Computed values

With rMS-RPBEl, we obtain for an O substitutional on N in LaPdGeN [P4/nmm, no. 129] (on 1 of 8 sublattice sites) a density of states within about 0.4 eV of the Fermi energy of 0.380 states/eV per atom.

Calculations on neutral H at an interstitial site in BaAu2Ga2 [I4/mmm, no. 139] (supercell of 25 atoms) with MS0 yield a density of states within about 0.4 eV of the Fermi energy of 0.461 states/eV per atom.

With BEEF-vdW, we obtain for a neutral Ti vacancy (7-fold site) in Ti4Ir2Co [R-3m] (28-atom cell) a density of states within about 0.4 eV of the Fermi energy of 0.915 states/eV per atom, a near-EF spin polarization of 2.53 % and a highest spin moment of any atom of 0.354 μ_B.

Calculations on a Si substitutional on Ge in La10Ge3As3 [P-62m, no. 189] (on 1 of 6 sublattice sites) with DFT-HSE06 yield a density of states within about 0.4 eV of the Fermi energy of 0.749 states/eV per atom.